Simulation summary

Calculations on MgRh on diamond(110) with r2SCAN with HSE06 band edges (remark: this method failed its lab check) yield an electron injection barrier of 4.00 eV and a hole injection barrier of 1.30 eV.

Calculations on C(111) (diamond type) covered by Ce(111) with r2SCAN+rVV10 with HSE06 band edges yield an electron injection barrier of 3.82 eV.

With r2SCAN with HSE06 band edges, we obtain for GdSi2/Si(110), with interfacial Al (remark: this method failed its lab check; 4f levels left out) an electron injection barrier of 0.59 eV and a hole injection barrier of 0.52 eV.

With r2SCAN with hybrid band edges, we obtain for amorphous Sc0.9Ga0.1O1.5 on 4H-SiC (remark: a learned potential made the glass; this method failed a lab check: barrier for electrons) an electron tunneling barrier of 0.682 eV.

Calculations on TiAl2 on AlN(10-10) with r2SCAN with HSE06 band edges (remark: this method failed its lab check) yield an electron injection barrier of 2.31 eV and a hole injection barrier of 3.30 eV.

With r2SCAN with HSE06 band edges, we obtain for YB12/diamond(001) (remark: this method failed its lab check) an electron injection barrier of 4.50 eV and a hole injection barrier of 0.80 eV.

Calculations on TiO2(110) (brookite type) covered by Cu(111) with r2SCAN+rVV10 with HSE06 band edges yield an electron injection barrier of 0.44 eV.

Calculations on Cu on BAs(110) with r2SCAN with HSE06 band edges (remark: this method failed a lab check: a barrier's change between two contacts on one III–V crystal; this method failed a lab check: a barrier's change between two nitrides or other such compounds on Si or Ge) yield an electron injection barrier of 1.46 eV and a hole injection barrier of 0.30 eV.

With r2SCAN with HSE06 band edges, we obtain for WGe2 on ZnTe(110) (remark: this method failed a lab check: a barrier's change between two contacts on one III–V crystal; this method failed a lab check: a barrier's change between two nitrides or other such compounds on Si or Ge) an electron injection barrier of 1.32 eV and a hole injection barrier of 0.64 eV.

With r2SCAN+rVV10 with HSE06 band edges, we obtain for scheelite-structured LiYF4(112) covered by CuPd(110) an electron injection barrier of 4.44 eV.

With r2SCAN+rVV10 with HSE06 band edges, we obtain for InGa3N4(010) [wurtzite (11-20)] contacted by Ta(110) (remark: this method failed a lab check: a barrier's change between two metals on one substrate) an electron injection barrier of 0.27 eV and a hole injection barrier of 1.92 eV.

Calculations on IrO2/AlN(000-1) with r2SCAN with HSE06 band edges (remark: this method failed its lab check) yield an electron injection barrier of 4.32 eV and a hole injection barrier of 1.28 eV.

With r2SCAN+rVV10 with HSE06 band edges, we obtain for Ca3PN(110) contacted by HoTl(110) (remark: this method failed a lab check: a barrier's change between two metals on one substrate; 4f levels left out) an electron injection barrier of 0.90 eV and a hole injection barrier of 0.72 eV.

Calculations on InSe monolayer in contact with HfSiS with r2SCAN+rVV10 with HSE06 band edges (remark: this method failed a lab check: a barrier's change between two contacts, against spectra) yield an electron injection barrier of 0.647 eV and a hole injection barrier of 1.765 eV.

Calculations on NiSi on 6H-SiC(0001) with r2SCAN with HSE06 band edges (remark: this method failed its lab check) yield an electron injection barrier of 1.11 eV and a hole injection barrier of 1.80 eV.

With r2SCAN with HSE06 band edges, we obtain for ZrC on GaSb(001) (remark: this method failed a lab check: a barrier's change between two contacts on one III–V crystal; this method failed a lab check: a barrier's change between two nitrides or other such compounds on Si or Ge) an electron injection barrier of 0.26 eV and a hole injection barrier of 0.28 eV.